At the HSE06 ΔSCF on r2SCAN+rVV10 geometries level, a surface Zn atom (bonded to 2 O and 3 F; 2.5 Å below the adsorbate-free surface's top heavy atom) beside reacted InMe3 (split into C2H6In (on F and O) and CH3 (on Zn)) on fluorinated wurtzite ZnO(10-10), with 11.9 F per nm² (coverage 0.75 per nm²) (remark: its lab check passed, but had no case like this; the surface is metastable, as it has a lower form; its calibration, in a metal, may not carry over; other products may be lower) shows a core-level Zn 2p3/2 binding energy (from the vacuum level of the adsorbate-free surface, calibrated to one measured line) of 1028.70 eV.
At the r2SCAN level, an O atom (bonded to 1 Ga and 3 Zn; 2.86 Å from the defect) at an O vacancy holding one H (charge +1; as H on metal; the missing O was bonded to 4 Zn; nearest metals Zn at 1.9 Å, Zn at 2.0 Å, Zn at 2.0 Å, Zn at 2.4 Å and Zn at 3.1 Å) in amorphous Ga-Zn-O with Ga:Zn = 1:5 (remark: such values missed their lab check; a learned potential made the glass) shows a quadrupole coupling C_Q of ¹⁷O of 3.30 MHz and a field-gradient asymmetry η of 0.44.
At the PBEsol level, the O–vacancy complex (O(i)–V(Mo)) in Al5Mo [R-3c] (remark: not checked against measurements) shows a formation energy relative to that of O's most stable site (extreme Al-rich limit, where a native defect costs no energy) of 0.23 eV, a formation energy relative to that of O's most stable site (extreme Mo-rich limit, where a native defect costs no energy) of 2.80 eV and a formation energy relative to that of O's most stable site (chemical potentials midway between their two extremes) of 1.51 eV.
At the HSE06 (relaxed in HSE06) + transition-state theory with r2SCAN prefactors level, interstitial H in amorphous In-Hf-Zn oxide (In:Hf:Zn = 3:1:2) (mean over samples) (remark: a learned potential made the glass; the activation energy is too high, to judge by measurements on In-Ga-Zn oxides) shows a log10 of the defect's diffusivity in cm²/s (at 100 °C, Fermi level at the conduction band minimum, with trapping at charge -1) of -18.6, a log10 of the defect's diffusivity in cm²/s (at 200 °C, Fermi level at the conduction band minimum, with trapping at charge -1) of -15.0, a log10 of the defect's diffusivity in cm²/s (at 300 °C, Fermi level at the conduction band minimum, with trapping at charge -1) of -12.7 and a log10 of the defect's diffusivity in cm²/s (at 400 °C, Fermi level at the conduction band minimum, with trapping at charge -1) of -11.0.
At the rev-vdW-DF2//r2SCAN+rVV10 level, the reaction O-H* + Si3H8 → O-SiH2(SiH3)* + SiH4 (first ligand exchange) on hydroxylated α-cristobalite SiO2(101) (single silanols, 4.9 OH/nm²) (calculated in a cell of 1.63 square nanometers) (remark: not checked against measurements) shows an adsorption energy before reaction (negative if bound) of -0.47 eV, a reaction energy (from the separated reactants to the separated products) of -0.89 eV, a reaction energy (from the separated reactants to the separated products, at the best site found) of -0.96 eV, a reaction energy (from the separated reactants to the adsorbed products, before desorption) of -1.11 eV and a desorption energy of the gaseous product of 0.22 eV.
According to ωB97X-D3(BJ), the gas-phase abstraction IrH(PF3)4 + Cl → Ir(PF3)4 + HCl has a reaction entropy at 298 K and 1 bar of 27.7 J/(mol K) and a zero-point contribution to the reaction enthalpy of -4.5 kJ/mol.
At the transition-state theory with Eckart tunneling on PBE0-D3(BJ)//ωB97X-D3(BJ) level, the gas-phase abstraction Ni(Me-amd)2 + CH3 → Ni(CH3NC(CH2)NCH3)(Me-amd) + CH4 (Me-amd: N,N'-dimethylacetamidinate) (remark: not checked against measurements) shows a log10 of the rate constant in cm³ molecule⁻¹ s⁻¹ (100 °C, high-pressure limit) of -16.4, a log10 of the rate constant in cm³ molecule⁻¹ s⁻¹ (200 °C, high-pressure limit) of -15.8, a log10 of the rate constant in cm³ molecule⁻¹ s⁻¹ (300 °C, high-pressure limit) of -15.4 and a log10 of the rate constant in cm³ molecule⁻¹ s⁻¹ (400 °C, high-pressure limit) of -15.0.
According to PBEsol ΔSCF on r2SCAN geometries, a vacancy of O next to a vacancy of O in α-quartz GeO2 [P3121] (charge +2, atom: Ge with 2 O at 1.80 to 1.83 Å, 1.3 Å from the defect) (remark: such values missed their lab check; an unsure alignment) has a core-level Ge 2p binding-energy shift (relative to the perfect crystal) of 0.14 eV.
At the binary-encounter-Bethe (BEB) theory on G0W0 levels//ωB97X-D3(BJ) level, gaseous SbH2F (name: fluorodihydridoantimony) (remark: not checked against measurements) shows an electron energy at the peak of the ionization cross section of 74 eV.
At the r2SCAN+rVV10 on rescaled r2SCAN geometries level, P at an interstitial site (P(i)) in WSi2 [I4/mmm] (P2 partial pressure of 1 bar, provided no compound precipitates) (remark: not checked against measurements) shows a log10 of the solubility in P atoms per host atom (100 °C) of -79.7, a log10 of the solubility in P atoms per host atom (400 °C) of -46.2 and a log10 of the solubility in P atoms per host atom (800 °C) of -30.6.
At the r2SCAN on HSE06 geometries level, C on O's site next to La on Hf's site in HfZrO4 [Pc] (polar orthorhombic phase, Hf and Zr in alternate (001) planes, charge 0, spin 1/2, on the O site with 2 Hf and 2 Zr at a mean 2.19 Å, about C1 symmetry, nucleus: C with 1 O at 1.40 Å, 2 Zr at 2.15 to 2.59 Å, 1 Hf at 2.17 Å and 1 La at 2.58 Å, part of the defect and with the most spin) (remark: this charge is never the stable one) shows a net spin on the atom (in its Voronoi cell) of 0.587 electrons.
At the HSE06 level, the Hf–Y complex (Hf(Al)–Y(Al)) in wurtzite AlN (charge 0, spin 1/2, about C1 symmetry, nucleus: Al with 4 N at 1.86 to 1.90 Å, 3.14 Å from the atom with the most spin) (remark: the isotropic part lacks core polarization) shows an isotropic ²⁷Al hyperfine coupling a of 14.9 MHz and an axial ²⁷Al hyperfine coupling b (A∥ = a + 2b) of 0.84 MHz.